Q: What does r²SCAN+U give for HfO7Si2V in C2 (at 600 K)?
A: The cubic anharmonic force as a percentage of the harmonic force at classical thermal displacements is 20, the percentage of the inverse lifetime of heat-carrying phonons due to four-phonon collisions is 20 and the percentage contribution of tunneling to thermal conductivity is 15.

Task: estimate the r²SCAN+rVV10 result for Tl2(C2H2O4)(C2O4) in P2_1/c (remark: without LO-TO splitting).
Answer: highest-frequency Γ mode without LO–TO splitting 2702 1/cm